DFT results

| compound | symmetry | case | experiment | theory | remark | result |
|---|---|---|---|---|---|---|
| ordered Mg₀.₅Zn₀.₅O | #31 | - | - | DFT-LDA | doubtful: it includes the strain energy of another functional's geometry | formation enthalpy -2.31 eV per atom |
| Mg₅ZnO₆ | #65 | - | - | PBE+D4 | - | mean atomic volume 9.7 Å³ per atom |
| Ta2O5 | Cmmm | started as P2/m | Ta2O5 (phase not stated): band gap 3.85 eV (crystalline) | PBE0@PBE | - | computed energy band gap 4.63 eV |
| B₂NP | #25 | - | - | PBE+D3(BJ) | - | computed energy band gap 0.50 eV |
| Li2GaAlO4 | Pc | - | - | DFT-LDA | doubtful: it includes the strain energy of another functional's geometry | formation enthalpy -2.60 eV per atom |
| GeTe (germanium telluride) | - | nanosheet | - | DFT (PBEsol) | - | mean in-plane stiffness (2D Young's modulus) 49.67 N/m |
| SiH | #164 | -3% biaxial strain in the (0001) plane | - | GW (G0W0 from PBE) | - | computed min. direct gap 3.477 eV |
| CdI2-type MgBr2 | P-3m1 | - | - | PBE+D3(BJ) | doubtful | signed birefringence (nε − nω) -0.092 |
| zinc-blende gallium bismuthide | #216 | - | - | r2SCAN meta-GGA | - | mean atomic volume 32.1 Å³ per atom |
| cubic cesium tin bromide | #221 | +2% uniaxial strain along [110], other dimensions held | - | PBE+D3(BJ) | - | electron band mass 0.13 m₀ |
| Hg2CoNb2O8 | C2/c | - | - | PBE+U | - | mean atomic volume 13.2 Å³ per atom |
| rock-salt niobium carbide | - | +1.6% biaxial strain in the (001) plane | - | DFT (PBE) | - | density of states within about 0.2 eV of the Fermi energy 0.386 states/eV per atom; average vF 7.805 10⁵ m/s; energy relative to the unstrained structure 12.24 meV per atom; mean in-plane normal stress in the tension-positive convention 10.79 GPa |
| CsCl-type iron monoaluminide | - | -0.8% biaxial strain in the (001) plane | - | DFT (PBE) | - | lowest Γ-point phonon frequency excluding acoustic modes (imaginary reported as negative) 349.8 cm^-1 |
| CaSn₃O₄ | - | nanosheet, +1% biaxial strain in its plane | - | PBEsol+D3(BJ) | - | computed energy band gap 2.34 eV |
| TiSiO₄ (titanium orthosilicate) | #187 | - | - | DFT (PBEsol) | - | formation enthalpy -2.96 eV per atom |
| 1T-SnSSe | - | at 4 GPa | - | HSE06 hybrid DFT | - | computed min. direct gap 1.723 eV |
| Ag₃Cu₂NiSn₂ | #25 | - | - | DFT-LDA | - | formation enthalpy 0.07 eV per atom |
| MgZn3O4 | Amm2 | -2% uniaxial strain along [100] | - | DFT (PBEsol) | - | hole conductivity effective mass (directional harmonic mean) 0.602 m₀; energy relative to the unstrained structure 1.912 meV per atom; uniaxial stress (tension positive) -2.434 GPa |
| ZnGa₂S₄ (zinc thiogallate) | #166 | - | - | PET-OMAD-S+D3(BJ) (machine-learned potential) | - | structural energy difference relative to the I4̄ form 75.89 meV per atom |
| Ca₈MnGe₂O₁₄ | #44 | - | - | PBE+U | - | a 7.618 Å; unit-cell edge length b 17.77 Å; c lattice constant 5.380 Å |
| NbSi₃CGe₃ | #160 | - | - | PET-OMat-S (machine-learned potential) | - | bulk elastic modulus 79 GPa |
| ordered PbS₀.₅Se₀.₅ | #227 | - | - | DFT-LDA | doubtful: it includes the strain energy of another functional's geometry | energy relative to the R3̄m ordering 0.116 meV per atom |
| TaOTe | #65 | - | - | MACE-MPA-0 (machine-learned potential) | - | formation enthalpy -1.29 eV per atom |
| Hf2S | P63/mmc | +1% biaxial strain in the (11-20) plane | - | PET-OMat-S (machine-learned potential) | - | mean atomic volume 19.7 Å³ per atom |